[PBEsol+D3(BJ)] Be (P63/mmc), +3.6% shear strain between [0001] and [11-20]: electronic density of states near the Fermi level (within about 0.2 eV) = 0.068 states/eV per atom, ħω_p (directional average) = 5.812 eV, orientation-averaged ρλ product = 18.58 10⁻¹⁶ Ω m², E_strained − E_unstrained = 5.704 meV/atom, shear stress τ = 6.697 GPa
[r2SCAN+SOC] Ag2ZnPbS2Te2 (Fmm2, no. 42): electronic density of states near the Fermi level (within about 0.2 eV) = 0.287 states/eV per atom